Relaxed structures from a DFT study of the etch step (*N)2(*NH)Si(OH) + H2O(g) + NH3(g) → (*N)(*NH)Si(OH)2 + *NH + NH3(g) (H2O breaking the Si-N back bond (to *N), with NH3 as the proton's relay) on β-Si3N4(0001) with 6.0 NH2 and 6.0 NH per nm²

They can include metastable forms, forms that only their symmetry keeps from distorting, and reference structures, such as a clean host or a free molecule. Many lattices were held, and may come from another functional. Learned potentials proposed many of the starting structures, and made any amorphous part.

A slab (49 H, 69 N, 2 O and 45 Si atoms), relaxed in r2SCAN+rVV10 with the first 60 atoms held:
165
Lattice="13.1581 0 0 -6.5791 11.3953 0 0 0 25" pbc="T T F"
H 10.907 0.976 6
H 6.859 1.361 6
H 1.971 1.461 6
H 4.328 4.775 6
H 0.28 5.159 6
H 8.55 5.26 6
H -2.251 8.573 6
H 6.859 8.958 6
H 1.971 9.058 6
H 4.546 1.866 6.36
H -0.657 2.727 6.36
H 9.269 3.005 6.359
H -2.033 5.664 6.36
H 5.922 6.525 6.36
H 2.689 6.803 6.359
H 4.546 9.463 6.36
H -0.657 10.323 6.36
H -3.89 10.602 6.359
N 8.772 0 7.197
Si 10.487 0.212 7.197
Si 7.731 1.379 7.197
Si 1.52 2.207 7.197
N -0.203 2.392 7.197
N 4.609 2.426 7.197
N 8.752 2.779 7.197
N 2.193 3.798 7.197
Si 3.908 4.011 7.197
Si 1.152 5.177 7.197
Si 8.099 6.006 7.197
N -1.97 6.225 7.197
N 6.376 6.191 7.197
N 2.173 6.577 7.197
N -4.386 7.597 7.197
Si -2.672 7.809 7.197
Si 7.731 8.975 7.197
Si 1.52 9.804 7.197
N -0.203 9.989 7.197
N 4.609 10.023 7.197
N -4.406 10.375 7.197
N 4.386 0 8.649
N 10.985 1.02 8.649
N 1.97 1.372 8.649
N 6.783 1.406 8.649
Si 5.059 1.591 8.649
Si -1.152 2.42 8.649
Si 9.251 3.586 8.649
N -2.193 3.799 8.649
N 4.406 4.818 8.649
N 0.203 5.205 8.649
N 8.549 5.171 8.649
Si -1.52 5.389 8.649
Si 5.427 6.218 8.649
Si 2.672 7.384 8.649
N 4.386 7.597 8.649
N -2.173 8.617 8.649
N 1.97 8.969 8.649
N 6.782 9.003 8.649
Si 5.059 9.188 8.649
Si -1.152 10.017 8.649
Si -3.908 11.183 8.649
N 8.771 0.001 10.131
Si 10.492 0.2 10.1
Si 7.738 1.392 10.102
Si 1.504 2.211 10.094
N -0.222 2.391 10.098
N 4.616 2.413 10.094
N 8.76 2.794 10.096
N 2.192 3.797 10.126
Si 3.912 3.999 10.103
Si 1.157 5.189 10.108
Si 8.083 6.005 10.102
N -1.959 6.211 10.097
N 6.359 6.188 10.095
N 2.182 6.589 10.09
N 8.771 7.596 10.131
Si -2.665 7.794 10.1
Si 7.739 8.986 10.101
Si 1.507 9.805 10.101
N -0.218 9.989 10.093
N 4.62 10.012 10.094
N -4.394 10.386 10.095
N 1.944 1.373 11.542
Si 2.673 7.399 11.547
Si -3.908 11.202 11.548
N 4.387 0.001 11.647
N 10.985 1.002 11.557
N 6.792 1.419 11.555
Si 5.073 1.591 11.556
Si -1.166 2.409 11.559
Si 9.246 3.607 11.557
N 4.408 4.795 11.559
N 0.224 5.214 11.565
N 8.531 5.179 11.557
Si -1.492 5.385 11.56
Si 5.414 6.199 11.558
N 4.392 7.596 11.638
N -2.176 8.605 11.553
N 1.956 8.974 11.552
N 6.8 9.035 11.561
Si 5.077 9.182 11.553
Si -1.162 10.005 11.552
N -2.193 3.799 11.656
N -0.162 2.403 12.946
N 4.551 2.454 12.936
N 8.748 2.722 12.934
N 6.424 6.217 12.936
N -2.022 6.255 12.93
N 2.184 6.526 12.919
N -0.16 10.014 12.934
N 4.555 10.041 12.935
Si 10.465 0.216 13.008
Si 7.719 1.36 13.018
Si 1.534 2.219 13
Si 3.883 4.029 13.03
Si 8.119 6.014 13.021
Si -2.68 7.821 13.014
Si 7.721 8.969 13.026
Si 1.533 9.795 13.018
N -4.389 10.344 12.97
Si 1.147 5.178 13.057
N 2.18 3.791 13.18
N -4.386 7.61 13.181
N 2.185 11.39 13.18
H 9.49 2.701 13.631
H -2.39 5.627 13.645
H 2.913 6.519 13.632
H 6.071 6.875 13.631
H 4.122 9.406 13.608
H -3.57 10.176 13.568
H -0.497 10.695 13.616
H 4.199 1.822 13.652
H -0.553 2.977 13.688
H 1.942 0.362 14.04
O 2.012 1.316 14.297
N 10.926 1.086 14.442
N 6.719 1.295 14.426
N 4.32 4.923 14.431
N 8.682 5.181 14.423
N -2.246 8.739 14.413
N 6.717 8.904 14.427
N 2.09 8.965 14.425
N 0.292 5.324 14.52
H -0.408 6.055 14.538
H -1.264 8.945 14.543
H 6.024 9.631 14.542
H 11.926 1.17 14.587
H 6.081 2.063 14.582
H 8.342 4.242 14.58
H 5.293 5.118 14.616
H 1.772 8.015 14.571
H -0.04 4.546 15.082
H 10.495 0.696 15.273
H 7.208 1.046 15.276
H 3.796 4.708 15.268
H 8.686 5.719 15.279
H -2.668 8.409 15.272
H 7.203 8.701 15.29
H 2.027 9.504 15.279
H 11.187 2.971 15.543
H 1.07 1.282 16.053
O -1.315 3.383 16.121
H -0.78 2.616 16.439
N 0.392 1.234 16.817
H 0.086 0.268 16.882
H 0.883 1.441 17.679

A slab (49 H, 69 N, 2 O and 45 Si atoms), relaxed in r2SCAN+rVV10 with the first 60 atoms held:
165
Lattice="13.1581 0 0 -6.5791 11.3953 0 0 0 25" pbc="T T F"
H 10.907 0.976 6
H 6.859 1.361 6
H 1.971 1.461 6
H 4.328 4.775 6
H 0.28 5.159 6
H 8.55 5.26 6
H -2.251 8.573 6
H 6.859 8.958 6
H 1.971 9.058 6
H 4.546 1.866 6.36
H -0.657 2.727 6.36
H 9.269 3.005 6.359
H -2.033 5.664 6.36
H 5.922 6.525 6.36
H 2.689 6.803 6.359
H 4.546 9.463 6.36
H -0.657 10.323 6.36
H -3.89 10.602 6.359
N 8.772 0 7.197
Si 10.487 0.212 7.197
Si 7.731 1.379 7.197
Si 1.52 2.207 7.197
N -0.203 2.392 7.197
N 4.609 2.426 7.197
N 8.752 2.779 7.197
N 2.193 3.798 7.197
Si 3.908 4.011 7.197
Si 1.152 5.177 7.197
Si 8.099 6.006 7.197
N -1.97 6.225 7.197
N 6.376 6.191 7.197
N 2.173 6.577 7.197
N -4.386 7.597 7.197
Si -2.672 7.809 7.197
Si 7.731 8.975 7.197
Si 1.52 9.804 7.197
N -0.203 9.989 7.197
N 4.609 10.023 7.197
N -4.406 10.375 7.197
N 4.386 0 8.649
N 10.985 1.02 8.649
N 1.97 1.372 8.649
N 6.783 1.406 8.649
Si 5.059 1.591 8.649
Si -1.152 2.42 8.649
Si 9.251 3.586 8.649
N -2.193 3.799 8.649
N 4.406 4.818 8.649
N 0.203 5.205 8.649
N 8.549 5.171 8.649
Si -1.52 5.389 8.649
Si 5.427 6.218 8.649
Si 2.672 7.384 8.649
N 4.386 7.597 8.649
N -2.173 8.617 8.649
N 1.97 8.969 8.649
N 6.782 9.003 8.649
Si 5.059 9.188 8.649
Si -1.152 10.017 8.649
Si -3.908 11.183 8.649
N 8.77 0.001 10.128
Si 10.491 0.201 10.103
Si 7.738 1.391 10.101
Si 1.505 2.212 10.091
N -0.22 2.392 10.097
N 4.617 2.414 10.095
N 8.757 2.795 10.095
N 2.193 3.8 10.127
Si 3.913 4 10.102
Si 1.158 5.19 10.106
Si 8.084 6.006 10.101
N -1.959 6.21 10.097
N 6.359 6.19 10.096
N 2.181 6.591 10.093
N -4.386 7.596 10.131
Si -2.664 7.795 10.101
Si 7.738 8.986 10.102
Si 1.508 9.805 10.101
N -0.218 9.987 10.093
N 4.619 10.012 10.094
N -4.393 10.384 10.094
N 1.96 1.376 11.533
Si -3.904 11.201 11.545
N 10.979 1.005 11.557
N 6.794 1.42 11.554
Si 5.076 1.588 11.554
Si -1.169 2.404 11.555
Si 9.243 3.605 11.557
N 4.41 4.798 11.558
N 0.22 5.213 11.562
N 8.531 5.18 11.557
Si -1.497 5.382 11.56
Si 5.413 6.207 11.558
Si 2.668 7.401 11.554
N 4.388 7.6 11.647
N -2.171 8.603 11.554
N 1.956 8.975 11.553
N 6.799 9.032 11.56
Si 5.075 9.189 11.558
Si -1.158 10.003 11.553
N -2.188 11.394 11.647
N 10.963 3.798 11.653
N -0.153 2.383 12.926
N 4.557 2.451 12.936
N 8.744 2.732 12.939
N -2.02 6.248 12.94
N 6.421 6.225 12.939
N 2.171 6.524 12.928
N -0.155 10.014 12.935
N 4.569 10.057 12.94
Si 10.478 0.232 13.03
Si 7.723 1.363 13.016
Si 1.539 2.213 12.987
Si 3.891 4.025 13.023
Si 1.148 5.163 13.042
Si 8.115 6.019 13.017
Si -2.679 7.82 13.014
Si 7.721 8.973 13.025
Si 1.541 9.805 13.018
N -4.391 10.349 12.968
N 8.77 0.001 13.176
N 2.188 3.786 13.176
N -4.386 7.612 13.176
H 9.508 2.678 13.615
H -2.455 5.619 13.618
H 2.904 6.514 13.637
H 6.076 6.897 13.625
H 4.164 9.424 13.631
H -3.574 10.185 13.569
H -0.493 10.697 13.615
H 4.205 1.82 13.652
H -0.579 2.82 13.736
H 1.922 0.369 14.073
O 2.016 1.327 14.299
N 10.866 1.129 14.448
N 6.721 1.293 14.425
N 4.329 4.924 14.426
N 8.685 5.191 14.422
N -2.249 8.744 14.41
N 6.724 8.908 14.431
N 2.097 8.972 14.425
H 8.384 4.234 14.55
N 0.285 5.247 14.526
H -0.502 5.885 14.53
H -1.268 8.951 14.547
H 6.088 2.065 14.587
H 5.305 5.13 14.585
H 1.764 8.029 14.581
H 6.067 9.666 14.565
H 11.804 1.318 14.772
H 0.031 4.37 14.976
H 10.268 0.927 15.239
H 7.213 1.04 15.272
H 3.849 4.653 15.273
H 8.622 5.72 15.281
H -2.686 8.437 15.269
H 7.234 8.717 15.284
H 2.077 9.518 15.276
H 0.841 1.969 15.601
O 0.113 2.457 16.029
H 1.519 5.047 16.419
H 0.571 3.061 16.652
H 2.646 4.212 17.289
N 1.673 4.499 17.268
H 1.529 5.111 18.063

A slab (46 H, 68 N, 2 O and 45 Si atoms), relaxed in r2SCAN+rVV10 with the first 60 atoms held:
161
Lattice="13.1581 0 0 -6.5791 11.3953 0 0 0 25" pbc="T T F"
H 10.907 0.976 6
H 6.859 1.361 6
H 1.971 1.461 6
H 4.328 4.775 6
H 0.28 5.159 6
H 8.55 5.26 6
H -2.251 8.573 6
H 6.859 8.958 6
H 1.971 9.058 6
H 4.546 1.866 6.36
H -0.657 2.727 6.36
H 9.269 3.005 6.359
H -2.033 5.664 6.36
H 5.922 6.525 6.36
H 2.689 6.803 6.359
H 4.546 9.463 6.36
H -0.657 10.323 6.36
H -3.89 10.602 6.359
N 8.772 0 7.197
Si 10.487 0.212 7.197
Si 7.731 1.379 7.197
Si 1.52 2.207 7.197
N -0.203 2.392 7.197
N 4.609 2.426 7.197
N 8.752 2.779 7.197
N 2.193 3.798 7.197
Si 3.908 4.011 7.197
Si 1.152 5.177 7.197
Si 8.099 6.006 7.197
N -1.97 6.225 7.197
N 6.376 6.191 7.197
N 2.173 6.577 7.197
N -4.386 7.597 7.197
Si -2.672 7.809 7.197
Si 7.731 8.975 7.197
Si 1.52 9.804 7.197
N -0.203 9.989 7.197
N 4.609 10.023 7.197
N -4.406 10.375 7.197
N 4.386 0 8.649
N 10.985 1.02 8.649
N 1.97 1.372 8.649
N 6.783 1.406 8.649
Si 5.059 1.591 8.649
Si -1.152 2.42 8.649
Si 9.251 3.586 8.649
N -2.193 3.799 8.649
N 4.406 4.818 8.649
N 0.203 5.205 8.649
N 8.549 5.171 8.649
Si -1.52 5.389 8.649
Si 5.427 6.218 8.649
Si 2.672 7.384 8.649
N 4.386 7.597 8.649
N -2.173 8.617 8.649
N 1.97 8.969 8.649
N 6.782 9.003 8.649
Si 5.059 9.188 8.649
Si -1.152 10.017 8.649
Si -3.908 11.183 8.649
N 8.779 0.017 10.128
Si 10.504 0.213 10.113
Si 7.736 1.399 10.1
Si 1.484 2.178 10.149
N -0.231 2.407 10.094
N 4.603 2.411 10.089
N 8.759 2.797 10.093
Si 3.905 3.999 10.114
Si 1.158 5.179 10.119
Si 8.089 6.003 10.098
N -1.957 6.214 10.092
N 6.368 6.202 10.084
N 2.187 6.583 10.091
N 8.775 7.588 10.141
Si -2.661 7.796 10.099
Si 7.738 8.971 10.091
Si 1.513 9.825 10.088
N -0.211 9.996 10.085
N 4.625 10.02 10.094
N -4.355 10.329 10.061
N 2.188 3.772 10.187
N 6.783 1.442 11.548
Si 5.063 1.595 11.548
N 8.533 5.178 11.549
Si 5.42 6.229 11.533
Si 2.664 7.432 11.533
N 1.953 9 11.536
Si -1.148 10.002 11.544
Si -3.87 11.116 11.516
N 11.013 1.011 11.576
N 1.817 1.197 11.57
Si -1.173 2.453 11.555
Si 9.241 3.608 11.551
N -2.205 3.822 11.639
N 4.423 4.821 11.557
N 0.229 5.258 11.578
Si -1.491 5.397 11.554
N 4.387 7.611 11.629
N -2.148 8.593 11.552
N 6.801 9.037 11.555
Si 5.072 9.198 11.56
N -2.178 11.393 11.622
N 4.503 2.45 12.909
N -0.092 2.573 12.865
N 8.745 2.739 12.935
N -2.015 6.243 12.939
N 6.451 6.253 12.887
N 2.144 6.638 12.939
N -0.164 10.017 12.935
N 4.494 10.018 12.946
N -4.319 10.249 12.914
Si 10.473 0.233 13.04
Si 7.712 1.376 13.007
Si 8.127 5.999 13.012
Si -2.655 7.819 13.018
Si 7.756 8.915 12.995
Si 1.529 9.824 13.001
N 8.756 0.016 13.149
Si 1.039 1.333 13.106
Si 3.99 4.076 13.058
Si 1.142 5.255 13.067
N -4.354 7.573 13.191
N 2.323 4.086 13.417
H 3.978 1.841 13.533
H 3.948 9.39 13.541
H 9.521 2.665 13.597
H -2.452 5.606 13.605
H 2.904 6.596 13.614
H -3.558 10.187 13.591
H -0.495 10.711 13.607
H -0.448 3.103 13.656
H 5.973 6.625 13.698
O 0.064 0.23 13.812
H 2.068 3.33 14.035
H -6.203 10.794 14.216
O 2.171 1.55 14.33
N 6.69 1.301 14.398
N 8.634 5.163 14.43
N -2.214 8.717 14.429
N 2.09 9.019 14.43
N 6.81 9.015 14.445
H 5.82 9.222 14.372
N 10.778 1.176 14.459
H 5.962 1.999 14.483
N 4.662 4.866 14.457
N 0.115 5.184 14.458
H -0.615 5.877 14.537
H 8.379 4.194 14.555
H 5.656 4.785 14.633
H 1.747 8.083 14.598
H -1.234 8.929 14.556
H 11.734 1.182 14.784
H 1.97 0.952 15.056
H 10.139 0.97 15.216
H 7.014 8.344 15.17
H 7.153 1.124 15.279
H 4.136 4.646 15.294
H 0.623 5.081 15.327
H 8.645 5.687 15.294
H -2.642 8.387 15.284
H 2.041 9.591 15.264
